{"formula": "(11-20)-oriented BAlP₂ surface", "sg": "R3m", "case": "film thickness 3.5 Å", "xc": "MACE-MPA-0 (machine-learned potential)", "surface energy γ [J/m^2]": 0.46}